{"compound": "In2O3 in the amorphous phase", "system": "O atom (bonded to 3 In; 3.36 Å from the defect) at an O vacancy holding one H (charge +1; as H on metal; the missing O was bonded to 3 In; nearest metals In at 2.2 Å, In at 2.2 Å, In at 2.3 Å, In at 3.8 Å and In at 3.8 Å)", "method": "r2SCAN", "remark": "such values missed their lab check; a learned potential made the glass", "quadrupole coupling C_Q of ¹⁷O [MHz]": 5.13, "field-gradient asymmetry η": 0.34}
{"compound": "gas-phase formation of MoH(O)Cl2 and BH2Cl from MoOCl3 and BH3 via ligand exchange", "method": "transition-state theory with Eckart tunneling on PW6B95-D3(BJ)//ωB97X-D3(BJ)", "remark": "not checked against measurements; in ωB97M-V at 300 °C it's limited by collisions, so only an upper bound; overstated, as the saddle lies below the reactants", "log10 of the rate constant in cm³ molecule⁻¹ s⁻¹ (100 °C, high-pressure limit)": -9.2, "log10 of the rate constant in cm³ molecule⁻¹ s⁻¹ (200 °C, high-pressure limit)": -9.2, "log10 of the rate constant in cm³ molecule⁻¹ s⁻¹ (300 °C, high-pressure limit)": -9.2, "log10 of the rate constant in cm³ molecule⁻¹ s⁻¹ (400 °C, high-pressure limit)": -9.4}
{"compound": "amorphous Ga2O3", "system": "O atom (neighbours Ga at 1.77 Å (which has 4 O), Ga at 1.94 Å (3 O), Ga at 1.95 Å (6 O); 3.23 Å from the defect) at an O vacancy (charge 0; the missing O was bonded to 3 Ga; nearest metals Ga at 1.7 Å, Ga at 1.9 Å, Ga at 3.1 Å, Ga at 3.2 Å and Ga at 3.7 Å), 1 eV broadening, energy scale calibrated to ZnO's measured peak", "method": "r²SCAN with a full core hole", "remark": "not checked against measurements; a learned potential made the glass; includes a lasting rearrangement of the glass", "peak cross-section of the O K-edge absorption (1st of 3 peaks) [Mb]": 0.88, "peak cross-section of the O K-edge absorption (2nd of 3 peaks) [Mb]": 1.14, "peak cross-section of the O K-edge absorption (3rd of 3 peaks) [Mb]": 0.42}
{"compound": "hydroxylated m-ZrO2(-111) surface (4.5 bridging OH/nm²)", "system": "reaction [C6H6N]* + MoCl5 → Cl* + [C6H6N]MoCl4* at a full inhibitor layer of aniline (bound by aniline + OH* → C6H6N* + H2O; 2.3 per nm²), supercell area of 1.33 nm²", "method": "optB88-vdW//r²SCAN+rVV10", "remark": "not checked against measurements; from a constrained structure, not a true saddle", "transition-state energy (relative to the separated reactants) [eV]": -1.28, "activation barrier (from the adsorbed state) [eV]": 0.57}
{"compound": "single gas-phase pair of neutral Ar and Ta atoms", "system": "positive sign corresponds to δ+ on Ta, lowest electronic state obtained", "method": "scalar-relativistic r²SCAN", "dipole moment (0.7 Å apart) [D]": -0.60, "dipole moment (0.8 Å apart) [D]": 0.27, "dipole moment (0.9 Å apart) [D]": 0.63, "dipole moment (1 Å apart) [D]": -1.37, "dipole moment (1.1 Å apart) [D]": -0.77, "dipole moment (1.2 Å apart) [D]": -0.13}
{"compound": "bare anatase TiO2(101)", "system": "ordered monolayer of the phosphonic acid C8H19O3P (R-PO(OH)2 → RPO3H* + H*, R = octyl, H* on a surface anion), 2.58 molecules per nm², 1 per cell", "method": "rev-vdW-DF2", "remark": "this kind of calculation missed its lab check", "monolayer thickness (from the uncoated surface's top atom to the molecules', not counting H) [Å]": 6.8}
{"compound": "Cu2O(100) with 5.6 bridging OH/nm² (model of native copper oxide)", "system": "reaction Ru(cymene)(chd) → Ru(cymene)* + chd (with one of the surface's OH pulled off it and onto the Ru in the product's settled form; Ru(cymene)(chd) = (1,3-cyclohexadiene)(p-cymene)ruthenium), at a gas pressure of 10 Pa, in a 1.43 nm² simulation cell", "method": "transition-state theory on rev-vdW-DF2//r²SCAN+rVV10", "remark": "this method missed its lab check on sticking probabilities; a higher saddle may lie on the way; a lower path may exist; crowded by its periodic images; the saddle may be that of another motion; with estimated vibrations", "Arrhenius activation energy of the reaction from the adsorbed state (250 °C) [eV]": 2.45, "log10 of the rate constant of the reaction from the adsorbed state in s⁻¹ (250 °C)": -12.4}
{"compound": "low-density amorphous InGaZnO4 (4.75 g/cm³)", "system": "Zn atom (neighbours O at 1.89, 1.96, 1.96 and 2.07 Å; nearest metal Ga at 2.99 Å; 5.54 Å from the defect) at an O vacancy holding one H (charge 0; as H on metal; the missing O was bonded to 2 In and 1 Zn; nearest metals Zn at 1.7 Å, In at 2.3 Å, In at 2.4 Å, Ga at 3.2 Å and Ga at 3.7 Å)", "method": "r2SCAN", "remark": "not checked against measurements; a learned potential made the glass; the isotropic part lacks core polarization; this form is never the stable one in HSE06", "isotropic ⁶⁷Zn hyperfine coupling [MHz]": 11.9, "principal ⁶⁷Zn hyperfine value (smallest in size) [MHz]": 10.8, "principal ⁶⁷Zn hyperfine value (middle in size) [MHz]": 11.2, "principal ⁶⁷Zn hyperfine value (largest in size) [MHz]": 13.7}
{"compound": "low quartz (silicon dioxide)", "system": "hydrogen interstitial adjacent to a missing oxygen atom (H_i–V_O), charge +1, atom: Si with 1 H at 1.47 Å and 3 O at 1.62 Å, 1.5 Å from the defect", "method": "PBEsol ΔSCF on r²SCAN geometries", "remark": "such values missed their lab check; the frozen core may make Si's shifts 10 to 20% too large", "core-level Si 2p binding-energy shift (relative to the perfect crystal) [eV]": 0.01}
{"compound": "Pt (platinum)", "space_group": "Fm-3m", "system": "interstitial chlorine diffusion", "method": "RPBE on rescaled r²SCAN geometries", "remark": "not checked against measurements; run without spin, though r2SCAN would give the crystal moments; the small cell strains the interstitial, raising its energy; the small cell strains the saddle, raising its energy", "migration barrier for diffusion in three dimensions (without zero-point energy) [eV]": 0.88, "migration barrier for diffusion in three dimensions (with zero-point energy from r2SCAN) [eV]": 0.85}
{"compound": "gas-phase reaction Sc(iPr)Cl2 → ScCl2 + iPr", "method": "a collision-limit estimate on ωB97M(2)//PBE0-D3(BJ)", "remark": "not checked against measurements", "log10 of an upper bound on the high-pressure rate constant in s⁻¹ (200 °C)": -10.0, "log10 of an upper bound on the high-pressure rate constant in s⁻¹ (300 °C)": -5.0, "log10 of an upper bound on the high-pressure rate constant in s⁻¹ (400 °C)": -1.4}
{"compound": "hydroxylated m-HfO2(-111) surface (OH coverage: 2.3 nm⁻² terminal, 2.3 nm⁻² bridging)", "system": "band of the Hf-O stretch of OH bonded to Hf (mixed with the torsion of OH bonded to Hf; one mode per cell) at the reacting site before the step OH* + EtSH → SEt* + H2O, simulation cell of 1.3 nm²", "method": "r²SCAN+rVV10", "remark": "such values missed their lab check in r2SCAN+rVV10", "harmonic wavenumber [cm-1]": 536}